First-principles data

With r2SCAN+rVV10, we obtain for wurtzite GaN alloyed with La at 33.3% of the cation sites ((0001) film, +3% biaxial strain, one Ga₃₂La₁₆N₄₈ SQS) a volume/cation of 28.99 Å^3, a ratio of the c to the a lattice parameter of 1.517, an average internal structural parameter u of 0.3939 and an average in-plane stress (positive = tensile, negative = compressive) of 5.0 GPa.
Calculations on Ca/Hf co-doped zinc-blende AlN (8.33% Ca and 8.33% Hf, as fractions of cation sites) (zero pressure, one Al₄₀Ca₄Hf₄N₄₈ SQS) with r2SCAN+rVV10 yield a volume/cation of 22.48 Å^3.
With r2SCAN+rVV10, we obtain for the P21/c monoclinic phase of Hf₀.₅Zr₀.₅O₂ with Ti dopants occupying 6.25% of cation sites (in-plane cell vectors of the polar phase's (111) plane scaled by +1% biaxial strain, own orientation of lowest energy, one special quasi-random Hf₁₅Zr₁₅Ti₂O₆₄ cell) a volume/cation of 32.80 Å^3 and an average in-plane stress (positive = tensile, negative = compressive) of -5.1 GPa.
With r2SCAN+rVV10, we obtain for ZrO₂ in the tetragonal P42/nmc phase with 3.12% strontium and 3.12% tungsten substitution on the cation sublattice (zero pressure, one Zr₃₀SrWO₆₄ SQS) a volume/cation of 34.00 Å^3.
Calculations on polar orthorhombic HfO₂ (space group 29) with cation-site Yb at 12.5% and compensating O vacancies on 3.12% of the O sublattice (zero pressure, one Hf₂₈Yb₄O₆₂ SQS) with r2SCAN+rVV10 yield a volume/cation of 33.68 Å^3 and an average polar anion displacement relative to the fluorite structure of 0.242 Å.
Calculations on polar orthorhombic (Pca21) Hf0.5Zr0.5O2 with La on 6.25% of the cation sites and compensating vacancies on 1.56% of the O sites (clamped to the polar phase's (001) plane at -3% biaxial strain, in its own lowest orientation, one quasi-random Hf15Zr15La2O63 cell) with r2SCAN+rVV10 yield a volume/cation of 33.61 Å^3 and an average in-plane stress (positive = tensile, negative = compressive) of -5.0 GPa.
Calculations on polar orthorhombic Hf₀.₅Zr₀.₅O₂ (space group 29) with cation-site Sr at 6.25% and compensating O vacancies on 3.12% of the O sublattice ((111) film, -2% biaxial strain, one Hf₁₅Zr₁₅Sr₂O₆₂ SQS) with r2SCAN+rVV10 yield a volume/cation of 33.41 Å^3, an average polar anion displacement relative to the fluorite structure of 0.269 Å and an average in-plane stress (positive = tensile, negative = compressive) of -7.0 GPa.
With r2SCAN+rVV10, we obtain for (Al, Si)-codoped HfO₂ in the antipolar Pbca structure (6.25% and 3.12% cation substitution, respectively, with compensating vacancies at 1.56% of O sites) (zero pressure, one Hf₂₉Al₂SiO₆₃ SQS) a volume/cation of 32.38 Å^3.